[r2SCAN meta-GGA] amorphous InGaZnO4 of low density (4.75 g/cm³), In atom (bonded to 5 O; 3.60 Å from the defect) at an O vacancy holding one H (charge +1; as H on metal; the missing O was bonded to 2 Ga and 1 Zn; nearest metals Zn at 2.0 Å, Ga at 2.5 Å, Ga at 3.3 Å, In at 3.6 Å and In at 3.7 Å) (remark: such values missed their lab check, which had only other elements; a learned potential made the glass; includes a lasting rearrangement of the glass): ¹¹⁵In NMR quadrupolar coupling parameter C_Q = 88 MHz, quadrupolar asymmetry = 0.61